DFT results

According to PBE, a 2D slab of BiSSbTe2 has a calculated minimum direct energy gap of 1.139 eV. Experimentally, ZnS (P63mc) has a band gap of 3.91 eV (2H, 2 K, gap at Gamma). According to GW (G0W0@PBE), hexagonal zinc(II) sulfide has a calculated bandgap energy of 3.47 eV. According to PW91, ordered LiTa0.5Nb0.5O3 (space group C2) (+1% axial strain in the [001] direction) has an orientationally averaged effective hole mass (harmonic average) of 1.484 m_0. At the PBE level, La2PbSe6Sn (space group I4/m) shows a V/N of 29.9 Å^3/atom. At the LDA (VWN) level, HfNb3Si4 (space group Pmmm) shows a density of states N(E) averaged over approximately EF ± 0.2 eV of 0.486 states/eV per atom. According to PBEsol, Ag2S (space group Cmcm) (-1.2% biaxial strain in the (100) plane) has a distance from silver to the furthest atom in its first coordination sphere of 2.636 Å and a lattice strain perpendicular to the (100) planes of 0.913 %. As measured, CaClF (rorisite, P4/nmm) has a refractive index of 1.668 (at 589 nm, in the basal plane). At the AM05 level, CaClF (space group F-43m) shows a mean electronic dielectric constant ε∞ of 2.832, a direction-averaged n(0) of 1.683 and a birefringence n∥ − n⊥ relative to the optic axis of 0.000. According to r2SCAN, ordered Hf0.25Zr0.75O2 (space group I-42m) has an electron effective mass m* of 0.85 m_0.